First-principles data

O₅PVZn (#15) by r2SCAN+U → specific isochoric heat capacity cv at T = 298 K 0.598 J/(g K)
CdCu₂S₃SeSi (#8), 600 K by r²SCAN → phonon frequency below which 50% of the heat is carried for a grain size of 100 nm 37 cm^-1, phonon frequency below which 90% of the heat is carried for a grain size of 100 nm 72 cm^-1
AgBiP₂S₆ (#2) by r2SCAN+SOC (remark: The undoped crystal's own electrons and holes change the coefficient by 10 μV/K or more up to 10¹⁸ per cm³ at 900 K, and the second set's often at heavier doping and lower temperature too. Those values hang on the gap, and on giving electrons and holes the same relaxation time. r2SCAN usually makes a gap too narrow. HSE06 gives these bands a gap of 1.56 eV) → σ/τ in the direction of maximum conductivity at zero doping and T = 600 K 0.00034 ×10¹⁸ per Ω m s, σ/τ in the direction of maximum conductivity at zero doping and T = 900 K 0.015 ×10¹⁸ per Ω m s, undoped electrical conductivity normalised by relaxation time τ (second principal axis, 600 K) 0.00018 ×10¹⁸ per Ω m s, undoped electrical conductivity normalised by relaxation time τ (second principal axis, 900 K) 0.0080 ×10¹⁸ per Ω m s, intrinsic conductivity per relaxation time σ/τ at 600 K along the least conductive axis 0.00016 ×10¹⁸ per Ω m s, intrinsic conductivity per relaxation time σ/τ at 900 K along the least conductive axis 0.0069 ×10¹⁸ per Ω m s
cubic perovskite F₃KMg, conduction-band electrons by r2SCAN+SOC → thermopower at 900 K for a doping level of 1e+18 cm⁻³ -552 μV/K, thermopower at 900 K for a doping level of 1e+19 cm⁻³ -355 μV/K, thermopower at 900 K for a doping level of 1e+20 cm⁻³ -170 μV/K